{"compound": "Al3Ga3NAs5", "space_group": "Pm, no. 6", "system": "neutral antisite gallium on the aluminum sublattice (GaAl) (next to 1 N), 24-atom cell, from the pure elements", "method": "HSE06", "remark": "doubtful: it includes the strain energy of another functional's geometry", "formation energy [eV]": 0.69}
{"compound": "A15 triniobium germanide", "system": "antimony at the niobium position (SbNb), 1 in 24", "method": "r²SCAN", "substitution energy [eV]": 0.34}